DFT results

| Compound | System | Theory | Remark | Reverse activation energy relative to the separately adsorbed products [eV] |
|---|---|---|---|---|
| SiBr(a) → Br(a) + Si(a) on the (110) face of molybdenum precovered with silicon at 14.3 atoms/nm² | 1.12 nm² cell | RPBE//rev-vdW-DF2 | the surface itself rearranges; the layer rearranges into a higher form than its reference, and a lower one may exist; a lower path, on which other bonds change too, may exist | 0.80 |